## intermetallic Ni₂Al₃In [Pn3̄m]
HSE06 results
mean atomic volume: 16.1 A^3/atom